Computed values

PBE+D3(BJ) gives Mg3Hg3Se4S2 (space group Cm, monoclinic) (remark: doubtful: it includes the strain energy of another functional's geometry) a HgMgS2–HgMgSe2 mixing energy (P3m1 endmembers as reference) of 1.241 meV atom⁻¹.